Relaxed structures from a DFT study of B on Si's site next to Zr on Si's site in SiO2 (P3221)

They can include metastable forms, forms that only their symmetry keeps from distorting, and reference structures, such as a clean host or a free molecule. Many lattices were held, and may come from another functional. Learned potentials proposed many of the starting structures, and made any amorphous part.

A supercell with the defect (1 B, 96 O, 46 Si and 1 Zr atoms, net moment 1 μB), relaxed in HSE06:
144
Lattice="-12.2981 4.2602 0 -2.4596 -12.7805 0 7.3788 4.2602 10.8321" pbc="T T T"
Si -3.613 -6.276 0.003
Si -6.058 -2.022 0.006
Si -8.478 2.17 0.107
B -13.629 -6.201 0.199
O -12.202 -6.369 0.389
O -4.557 -10.22 0.609
O -4.598 -1.787 0.645
O -9.553 -1.733 0.636
O -11.932 2.471 0.602
O -7.187 -6.02 0.715
O -2.195 -5.981 0.698
O -6.996 2.365 0.691
O -9.695 -6.789 1.036
O -4.686 -6.744 1.108
O -2.116 -2.518 1.147
O -12.032 -2.456 1.15
O -7.088 -2.493 1.154
O -9.492 1.633 1.245
O -4.516 1.694 1.16
O -2.056 -10.619 1.383
Si -11.176 -6.557 1.636
Si -3.59 -10.622 1.838
Si -6.112 -6.502 1.813
Si -1.178 -6.5 1.834
Si -8.55 -2.256 1.786
Si -3.566 -2.242 1.799
Si -5.967 1.891 1.829
Si -10.966 1.961 1.809
O 0.754 -3.661 2.431
O -9.094 -3.637 2.401
O -1.599 0.725 2.417
O -11.546 -7.873 2.488
O -6.592 -7.883 2.483
O -1.72 -7.873 2.468
O -4.099 -3.592 2.492
O -6.495 0.518 2.485
O -11.108 -5.298 2.668
O -3.451 -1.079 2.907
O -3.709 -9.534 3.03
O -5.979 -5.367 2.951
O -1.092 -5.409 3.015
O 1.382 -1.161 2.953
O -8.475 -1.145 2.952
O -5.906 3.013 2.976
Si -10.113 -4.303 3.462
Si -7.509 -8.571 3.615
Si -2.658 -8.474 3.637
Si -0.134 -4.274 3.626
Si -5.064 -4.225 3.618
Si -7.532 -0.017 3.603
Si -2.518 0.058 3.562
Si -10.002 4.248 3.629
O -8.546 -7.509 4.228
O -10.984 -3.162 4.201
O -6.03 -3.096 4.248
O -8.451 1.164 4.194
O -3.538 -7.307 4.304
O -1.052 -3.127 4.274
O -3.477 1.147 4.261
O 1.348 1.1 4.302
O -9.222 -5.034 4.592
O -1.546 -0.578 4.681
O -1.716 -9.157 4.754
O 0.839 -4.901 4.751
O -4.152 -4.822 4.805
O -6.686 -0.624 4.831
O -9.054 3.623 4.78
O -4.111 3.641 4.794
Si -8.624 -6.334 5.322
Si 1.308 -6.313 5.374
Si -6.071 -1.984 5.414
Si -1.078 -1.95 5.372
Si -8.516 2.238 5.399
Si -3.589 2.257 5.426
Si 1.287 2.263 5.415
Si -3.646 -6.201 5.463
O -7.152 -6.059 5.928
O -4.586 -1.666 5.946
O -9.514 -1.874 6.006
O 0.378 -1.762 6.024
O 2.746 2.538 6.042
O -2.2 -5.971 6.129
O -7.061 2.441 6.056
O -2.146 2.524 6.085
O 0.282 -6.763 6.536
O -2.104 -2.357 6.541
O -7.114 6.005 6.547
O -4.691 -6.7 6.587
O -7.007 -2.505 6.637
O 2.798 -2.545 6.569
O -4.603 1.733 6.571
O 0.313 1.786 6.608
Si -6.197 -6.549 7.141
Si -3.58 -2.133 7.119
Si -1.152 -6.512 7.227
Si -8.513 -2.283 7.202
Si 1.342 -2.282 7.206
Si -6.06 1.949 7.222
Si -1.142 2.03 7.241
Si 3.743 2.022 7.202
O -4.13 -3.494 7.762
O 3.21 0.648 7.844
O -4.213 4.815 7.752
O -1.664 -7.896 7.87
O -8.994 -3.67 7.857
O 0.811 -3.655 7.858
O -6.552 0.566 7.891
O -1.656 0.653 7.883
O -6.242 -5.461 8.333
O 3.81 -5.385 8.329
O -3.576 -1.042 8.305
O -1.045 -5.414 8.399
O 1.395 -1.162 8.364
O -6.021 3.061 8.393
O -1.081 3.142 8.404
O 3.856 3.133 8.367
Si 2.359 -8.533 9.018
Si -0.118 -4.264 9.03
Si -7.496 -0.072 9.034
Si -2.621 0.037 9.014
Si 2.317 -0.013 9.008
Si -5.083 4.23 8.98
Si -0.122 4.262 9.041
Zr -5.267 -4.052 9.195
O -1.056 -3.117 9.65
O -5.998 5.376 9.644
O 1.453 -7.367 9.653
O 3.921 -3.194 9.744
O 1.381 1.096 9.701
O -3.56 1.155 9.683
O -1.055 5.388 9.709
O -6.737 -2.831 9.959
O 3.286 -0.658 10.122
O -4.119 3.658 10.142
O 0.796 -4.888 10.205
O -6.52 -0.764 10.162
O -1.705 -0.629 10.157
O 0.83 3.619 10.174
O 5.744 3.608 10.175
O -4.105 -4.935 10.429
Si 1.367 -6.26 10.824
Si -1.217 -2.013 10.814
Si 6.265 2.225 10.812
Si -3.63 2.287 10.828
